1. Sr7PbTa16O48 [Cm], start: r²SCAN, carriers: holes: G0W0@r²SCAN (remark: or more) G₀W₀ quasiparticle hole mass in the direction of largest mass 50 m_0